[r2SCAN+rVV10] a free-standing (-201) film of 6 cation layers cut from β (C2/m) Ga2O3, indexed on a 12.2 × 3.0 × 5.8 Å cell, in-plane lattice relaxed, with areas as cut, bare (remark: not checked against measurements): ⟨d_M–O⟩ for surface μ_3-O = 1.89 Å, mean Bader charge of 3-coordinate oxygen at the surface = -1.26 e, ⟨d_M–O⟩ for surface μ_4-O = 2.05 Å, mean Bader charge of 4-coordinate oxygen at the surface = -1.31 e
[r2SCAN+rVV10] H/Si(110), reaction GeCl4(g) + H* → GeCl3* + HCl(g) (exchange with a surface group; the two bonds swap partners) at a surface Si atom, 1.25 nm² cell: d_Ge–Si (newly formed bond, final state) = 2.43 Å
[optB88-vdW//r2SCAN+rVV10] clean W(110), reaction MoO2Cl2 → MoO2Cl* + Cl* at a full inhibitor layer of 3-hexyne (bound by hexyne → C6H9* + ½ H2; 3.4 per nm²), less one molecule per cell,, 1.48 nm² cell (remark: not checked against measurements): energy change of reaction from isolated reactants to adsorbed products = -4.53 eV
[PBE0-D3(BJ)/SMD//B3LYP-D4] H3PO4-assisted hydrolysis of the Si–O bond in the silicon oxynitride cluster model Si(NHSiH3)(OSiH3)(OH)-OSiH3 in aqueous solution, 3 further explicit waters, etchant at 1 mol/L, associative path (remark: this method missed its lab check): ΔG‡ at 25 °C (maximum rise in G from the reactants or any prior minimum) = 80.2 kJ/mol, log₁₀(k_TST/s⁻¹) per bond (25 °C, [etchant] = 1 M) = -1.3
[rev-vdW-DF2] Co(CH2CHCH2)(CO)3 adsorbed on Co/Si-terminated CoSi(100) precovered with 14.1 Si per nm², 1.56 nm² cell: longest Co-C bond length in the adsorbate = 2.12 Å, largest C-C bond length inside the adsorbate = 1.42 Å, longest C-O bond length in the adsorbate = 1.16 Å
[HSE06 on r2SCAN geometries] In-Zn-O in the amorphous phase (In:Zn at. ratio 1:3), O atom (bonded to 1 In and 3 Zn; 2.69 Å from the defect) at interstitial H (charge +1; as a hydroxyl; nearest metals Zn at 2.5 Å, Zn at 2.5 Å, Zn at 2.6 Å, Zn at 2.6 Å and Zn at 2.6 Å) (remark: such values missed their lab check; a learned potential made the glass; includes a lasting rearrangement of the glass): C_Q (e²qQ/h) of ¹⁷O = 3.15 MHz
[scalar-relativistic LDA] free pair of neutral fluorine and vanadium atoms, lowest electronic state found, relative to the separate atoms (remark: not checked against measurements): interatomic potential energy U(r) at r = 1.5 Å = -5.637 eV
[RPBE//rev-vdW-DF2] Nb(CH3NCH2)(N(CH3)2)4 adsorbed on Si-terminated NbSi2(10-12) (remark: the same calculation in rev-vdW-DF2 missed its lab check): formation energy relative to Nb(s), CH4(g), NH3(g) and H2(g) = 12.98 eV
[r2SCAN ΔSCF on r2SCAN+rVV10 geometries] bare CoSi2(111), ending in a Si-Co-Si trilayer, surface Si atom (bonded to 3 Co and 2 Si, and to O of the adsorbate; 0.1 Å below the adsorbate-free surface's top heavy atom) beside intact adsorbed OH, coverage 0.91 per nm² (remark: its lab check passed, but had no case like this): binding energy of the Si 2p3/2 photoemission line (zero at the Fermi level, calibrated using one measured line) = 99.64 eV, binding energy offset of the silicon 2p3/2 photoemission peak from the substrate's own peak = 0.25 eV, Si 2p3/2 core-level shift excluding final-state screening, relative to the same line of the substrate = 0.21 eV, final-state contribution to the Si 2p3/2 core-level shift relative to the substrate peak = 0.04 eV
[rev-vdW-DF2//r2SCAN+rVV10] HCl-treated Al2O3(0001) (alpha phase, bare before treatment, 7.3 molecules adsorbed per nm²), reaction HCl(g) → HCl(surface, split or whole), 1.37 nm² cell (remark: not checked against measurements; a rebuilt layer, which a real surface needn't reach): integral reaction energy at this coverage, averaged from zero coverage = -1.45 eV, average reaction energy from 5.1 per nm² to this coverage = -0.34 eV
[r2SCAN] In-Zn-O in the amorphous phase (In:Zn at. ratio 1:5), O atom (bonded to 4 Zn; 3.91 Å from the defect) at an O vacancy holding one H (charge -1; as H on metal; the missing O was bonded to 1 In and 3 Zn; nearest metals Zn at 1.8 Å, Zn at 2.2 Å, In at 2.3 Å, Zn at 2.5 Å and Zn at 3.1 Å) (remark: not checked against measurements; a learned potential made the glass; it may ionize in a larger cell; metals trap two of the electrons, and in HSE06 such forms are almost never as stable as charge +1; without the cell's charged background, about 0.2 eV higher per unit of positive charge; with the core hole its sign may differ): ΔE_B(O 1s, initial state) with respect to the pristine-film O average = -0.62 eV, initial-state O 1s core-level binding energy shift relative to the same atom in the defect-free structure = -0.06 eV
[B2GP-PLYP-D3(BJ)//ωB97X-D3(BJ)] gaseous Mo(CO)3(CNMe), name: tricarbonyl(methyl isocyanide)molybdenum: VIE = 7.59 eV
[rev-vdW-DF2] surface reaction CH2CH_ads → C2H2_ads + H_ads on single-crystal Ir(211) (remark: not checked against measurements): ΔE_r (each adsorbed species calculated separately) = -0.43 eV
[HSE06 ΔSCF on r2SCAN+rVV10 geometries] hydroxylated α-cristobalite SiO2(101) (single silanols, 4.9 OH/nm²), Br atom (bonded to Al) of intact adsorbed AlBr3, coverage 0.61 per nm² (remark: not checked against measurements): Br 3d5/2 core-level shift with respect to Al-bound Br in gaseous AlBr3 = -1.54 eV
[r2SCAN+rVV10] SiMe3(NMe2) adsorbed on hydroxylated rutile SnO2(110), with 4.7 terminal OH and 4.7 bridging OH per nm², coverage 0.78 per nm², intact: deformation energy of the substrate = 0.15 eV, ΔE_def of the adsorbate = 0.04 eV, adsorbate-slab interaction energy, excluding deformation energies = -0.98 eV, change in nonlocal dispersion energy on adsorption = -0.43 eV
[LAK + a wind-force scattering model] Nb in Im-3m, jump of one solute Ta atom into a neighboring Nb vacancy, 2.86 Å jump with fractional vector 0.5, 0.5, 0.5 (remark: the same calculation in r2SCAN missed its lab check; its sign is often wrong in transition metals): electron-wind coefficient K = Z*_wind ρ for current along the jump (negative for a push along the electron flow) = 113 μΩ-cm
[B2GP-PLYP-D3(BJ)//ωB97X-D3(BJ)] gas-phase ion-pair formation e⁻ + SiHMe2Cl → SiHMeCl⁺ + CH3⁻ + e⁻ (remark: not checked against measurements): thermochemical threshold at 0 K = 11.09 eV
[PBE0-D3(BJ)] gaseous GaMe2(NEt2): Ga-C bond length (central atom to ligand) = 1.956 Å, Ga-N bond length (central atom to ligand) = 1.825 Å, IAO partial charge of the central Ga atom = 0.88 e, net atomic charge of the central gallium atom by Bader partitioning = 1.39 e
[r2SCAN+rVV10] clean GaP(001)-2×4 with mixed dimers, reaction InCH3(g) → InCH3* (adsorption of a growth species), 2.36 nm² cell (remark: a bond of the slab itself opens; charges from the smooth valence density): Bader charge of the adsorbed In atom = 0.58 e, Bader charge of the adsorbed C atom = -0.33 e
[a collision-limit estimate on ωB97M-V//PBE0-D3(BJ) with Lindemann falloff] gas-phase reaction Cu(hfac)2 → Cu(CF3C(O)CHCO)(hfac) + CF3, hfac: hexafluoroacetylacetonate (remark: not checked against measurements): decadic logarithm of the maximum rate coefficient in s⁻¹ at 300 °C in 100 Pa of N2 = -6.6
[transition-state theory on r2SCAN+rVV10 (no better than guessing on published processes)] dimerized Ge(100) (2×1) with one Ge-H bond on every dimer atom vs. a-SiO2 with [OH] = 4.1 nm⁻², initial uptake of PH3 with no inhibitor, precursor at 10 Pa (remark: this method missed its lab check on sticking probabilities; first steps on ideal surfaces, not a film's selectivity; one patch of a glass that a learned potential made; the limits are for a further step that takes 1 s or no time; the slab has a lower form; this approach missed its lab check on selectivity): lower bound on log10 of the uptake rate on hydrogen-terminated germanium relative to SiO2 at 400 °C = 2.4, lower bound on log10 of the uptake rate on hydrogen-terminated germanium relative to SiO2 at 500 °C = 0.8, lower bound on log10 of the uptake rate on hydrogen-terminated germanium relative to SiO2 at 600 °C = 0.7, upper limit of the log10 uptake rate ratio, H-terminated Ge vs. SiO2, at 400 °C = 9.7, upper limit of the log10 uptake rate ratio, H-terminated Ge vs. SiO2, at 500 °C = 9.2, upper limit of the log10 uptake rate ratio, H-terminated Ge vs. SiO2, at 600 °C = 8.3
[optB88-vdW//rev-vdW-DF2] an adlayer of atomic H on Rh(111), 1.01 nm² cell: E_f per adsorbate at 1.0 nm⁻² (average, referenced to H2(g)) = -0.46 eV, E_f per adsorbate at 4.0 nm⁻² (average, referenced to H2(g)) = -0.45 eV, E_f per adsorbate at 6.0 nm⁻² (average, referenced to H2(g)) = -0.45 eV, E_f per adsorbate at 7.9 nm⁻² (average, referenced to H2(g)) = -0.45 eV, E_f per adsorbate at 9.9 nm⁻² (average, referenced to H2(g)) = -0.44 eV, E_f per adsorbate at 11.9 nm⁻² (average, referenced to H2(g)) = -0.44 eV
[binary-encounter-Bethe (BEB) theory on Hartree-Fock orbitals with an ωB97M-V threshold] gaseous i-Si4H10, name: isotetrasilane (remark: not checked against measurements): Maxwell-averaged electron ionisation rate coefficient ⟨σv⟩ at T_e = 2 eV = 5.3e-16 m³/s, Maxwell-averaged electron ionisation rate coefficient ⟨σv⟩ at T_e = 3 eV = 4.3e-15 m³/s, Maxwell-averaged electron ionisation rate coefficient ⟨σv⟩ at T_e = 5 eV = 2.8e-14 m³/s, Maxwell-averaged electron ionisation rate coefficient ⟨σv⟩ at T_e = 10 eV = 1.4e-13 m³/s
[HSE06 (partly with r2SCAN force constants) + T-matrix and Boltzmann transport] diamond-cubic germanium, point defect F_{i}, charge -1, no free-carrier scattering (remark: the same calculation in r2SCAN missed its lab check on dopants that give free carriers): defect concentration giving Δκ_L/κ_L,0 = −10% at room temperature = 3.8e+19 cm^-3
[ωB97M-V//ωB97X-D3(BJ)] MoF⁻ + O dissociation channel of electron attachment to an isolated MoOF molecule (remark: not checked against measurements; a ground state's spin is unsure): thermochemical threshold at 0 K = 5.44 eV
[PBEsol + Landauer transport] (30-35)[1-210] STGB in hcp Ru (remark: the same calculation in r2SCAN missed its lab check): Sharvin-corrected specific resistance = 0.668 fΩ m², mean electron reflection probability = 53.2 %, Landauer conductance per unit cross-sectional area = 0.7964 ×10¹⁵ S/m²
[transition-state theory on HSE06-D3(BJ)//r2SCAN+rVV10 with a ωB97M-V cluster correction] otherwise H-covered Si(001)-2×1, with one C atom just under the site, reaction Ge2H6(g) → GeH3* + GeH3* (dissociative adsorption) at the two atoms of one dimer (bare Si and bare Si), 2.36 nm² cell (remark: r2SCAN+rVV10 missed its lab check on barriers; a lower path may exist): log rate (base 10, s⁻¹ per free site) with the gas at 1 Torr as the initial state, at 400 °C = -0.4, log rate (base 10, s⁻¹ per free site) with the gas at 1 Torr as the initial state, at 600 °C = 0.0, log rate (base 10, s⁻¹ per free site) with the gas at 1 Torr as the initial state, at 800 °C = 0.3, log rate (base 10, s⁻¹ per free site) with the gas at 1 Torr as the initial state, at 1000 °C = 0.6, log10 k (s⁻¹) for barrier crossing from the adsorbed state, 400 °C = 6.1, log10 k (s⁻¹) for barrier crossing from the adsorbed state, 600 °C = 7.5
[one-shot HSE06 on r2SCAN+rVV10 orbitals and geometries] a free-standing (101) film of 5 cation layers cut from tetragonal (P42/nmc) HfO2, indexed on a 3.6 × 3.6 × 5.2 Å cell, with 4 × (O replaced by 2 F) on each face per 45 Å² cell (remark: not checked against measurements; it may have no barrier to the lower form; only metastable): γ_surf (mean of both faces, relative to the crystal and free HF and H2O at 0 K) = -0.94 J m⁻², energy measured from bulk monoclinic (P21/c) and reservoirs of free HF and H2O at 0 K = -105.3 meV per cation, energy of the exchange reaction between the bare film and HF, evolving H2O, per O replaced by 2 F (negative if exothermic) = -1.491 eV, ionisation energy minus that of the adsorbate-free film (taken from the bulk valence band edge, mean of both sides) = 2.12 eV
[HSE06] CuAu-I ordered InGaAs2, point defect Ga_{As}, an ordered alloy, in its lowest form at each charge (remark: a charge isn't stable at this strain; not checked against measurements): hydrostatic strain-induced shift in formation energy for charge state q = -1 at ΔV/V = +1.5%, with E_F at the valence band maximum = -26 meV, formation enthalpy change of the defect in charge state -1 with +2% equibiaxial strain in the (001) plane, Fermi energy at the valence-band edge = 57 meV, formation energy at -1% strain under uniaxial stress along [100] (tetragonal axes) relative to the unstrained crystal, charge state -1, energetically most favourable orientation, Fermi level at the valence band maximum = -108 meV, formation energy at +1% strain under uniaxial stress along [100] (tetragonal axes) relative to the unstrained crystal, charge state -1, energetically most favourable orientation, Fermi level at the valence band maximum = -45 meV
[ωB97M(2)//PBE0-D3(BJ)] gas-phase reaction LaCl2(OtBu) → LaCl2 + OtBu (remark: not checked against measurements): bond dissociation energy at 298 K (as an enthalpy) = 500.6 kJ/mol
[harmonic transition-state theory on rev-vdW-DF2] reaction Al(EtCp)I* → Al(EtCp)* + I* on Al/Co-terminated CoAl(110) (remark: this method missed its lab check on barriers; an earlier saddle may be higher): log10 of the forward rate coefficient in s⁻¹ at 200 °C = 7.0, log10 of the forward rate coefficient in s⁻¹ at 300 °C = 7.9, log10 of the forward rate coefficient in s⁻¹ at 400 °C = 8.5, log10(k_rev/s⁻¹) at 300 °C, per site at unit coverages = 3.2
[RPBE on rescaled PBEsol geometries] NiSi2, (223) surface, fluorite structure, unreconstructed, terrace ending in a whole Si-Ni-Si layer, vicinal to (111), third lowest-energy edge termination in PBEsol at midway chemical potentials, whose least coordinated atom is Ni with 4 neighbours, with 1 fewer Si atom per period than the crystal and its terraces would have (remark: not checked against measurements): γ_surf (chemical potentials midway between the pure elements' limits) = 1.06 J m⁻²